Computed values

## Ir₄W₄PO₁₉ (space group Cm)
optB88-vdW results
density of electronic states g(E) within roughly 0.4 eV on either side of the Fermi level: 0.301 states/eV per atom

## Cr2MnZnF8 (space group C2/m), (100) surface, 6.8 Å film
r2SCAN results
remark: not the ground state
valence band maximum below the vacuum level: 3.1 eV

## V₅Se₄ (space group I4/m)
r2SCAN+D3(BJ) results
density of electronic states g(E) within roughly 0.4 eV on either side of the Fermi level: 0.682 states/eV per atom

## Mg₃ScPt₁₂ (space group P4/mmm), neutral magnesium antisite on the platinum site (site 5 of 5), pure-element reservoirs, 32-atom supercell
WC results
remark: doubtful: it includes the strain energy of another functional's geometry
formation enthalpy: -1.0 eV